First-principles data

## Pd3Se [Cmcm, no. 63]
r2SCAN results
top of the filled d band: -0.83 eV